DFT results

r2SCAN predicts that Y₂Ir₂Si (No. 15) has an Y 4d orbital occupancy per atom of 2.0, a normalized first moment of the occupied Y 4d projected density of states about EF of -2.82 eV, an Ir 5d orbital occupancy per atom of 8.1, a normalized first moment of the occupied Ir 5d projected density of states about EF of -3.05 eV, a Si 3p orbital occupancy per atom of 2.9 and a normalized first moment of the occupied Si 3p projected density of states about EF of -3.92 eV.
r2SCAN gives Ba₂Au₃Sb (No. 69) a mean Bader basin volume V_Bader of Ba of 27.1 Å3, a mean Bader basin volume V_Bader of Au of 30.4 Å3 and a mean Bader basin volume V_Bader of Sb of 34.6 Å3.
r2SCAN gives Pd5AuIn3 (P63/mcm) a density of states at the Fermi level of 0.33 per eV per atom.
r2SCAN predicts that TbAg₂O₄ (No. 15) has a mean Bader basin volume V_Bader of Ag of 14.2 Å3, a mean Bader basin volume V_Bader of Tb of 13.4 Å3 and a mean Bader basin volume V_Bader of O of 11.7 Å3.